BaSrZr₂O₆ [No. 160] by HISS => computed min. direct gap 5.698 eV, reciprocal of the direction-averaged inverse hole effective mass 1.227 m_0
PdV₂S₂Se₄ [No. 12] by vdW-DF3-opt1 (remark: doubtful: it includes the strain energy of another functional's geometry) => ΔE_f -0.67 eV/atom
Hf₂TiPd₂Ni₂Sb₄ [No. 6] by HSE06 => computed energy band gap 0.00 eV
SiW₂AlC₂ [No. 194] by HSE06 (remark: doubtful: it includes the strain energy of another functional's geometry) => ΔE_f 0.22 eV/atom
ScV2 [P6/mmm], +3% biaxial strain in the (0001) plane by r²SCAN => unit-cell parameter a 4.657 angstrom, cell parameter along the c axis 2.720 angstrom, density 4.773 g/cm^3, mean nearest-neighbour distance 2.699 angstrom, shortest bond length from V to its first coordination sphere 2.689 angstrom, first-shell V bond distance (max.) 3.013 angstrom
HfZrPt₂AlBi [No. 82], +2% uniaxial strain along [001], other dimensions held by mBJ => computed energy band gap 0.96 eV
Sn2Se3Te [R3m] by HSE06 (remark: doubtful: it includes the strain energy of another functional's geometry) => ΔE_f 0.00 eV/atom
Ga2PAs [R-3m] by r²SCAN => mean atomic volume 21.7 A^3/atom
Sn5S3Se2 [Immm] by PBEsol => density 5.701 g/cm^3, mean nearest-neighbour distance 2.880 angstrom, unit-cell parameter a 4.116 angstrom, lattice constant b 5.833 angstrom, cell parameter along the c axis 20.57 angstrom, mean distance d_avg of the 6 nearest atoms from the Sn site 2.912 angstrom
Ti₃Co₅Al₄ [No. 25], +1.5% biaxial strain in the (010) plane by PBEsol => net spin moment 0.07 μ_B/atom
In₈P₃Sb₅ [No. 8], Cm order with 42% unlike pairs by PBEsol => mean atomic volume 30.9 A^3/atom
Cd3STe2 [Imm2], -1% biaxial strain in the (001) plane by r²SCAN => first-shell Cd bond distance (max.) 2.833 angstrom, (001) out-of-plane strain 1.410 %